Calculated properties

Calculations on the reaction Rh(CH2CHCHCH2)Cp(g) + 47/6 O3(g) → Rh(s) + 9 CO2(g) + 11/2 H2O(g) with CCSD(T) with measured sublimation enthalpies yield a reaction enthalpy at 298 K of -65.05 eV.